Simulation summary

hexagonal YPdGa (P-6m2, No. 187) by r2SCAN -> nearest-neighbour Pd–Ga distance 2.54 Å, nearest-neighbour Y–Ga distance 3.12 Å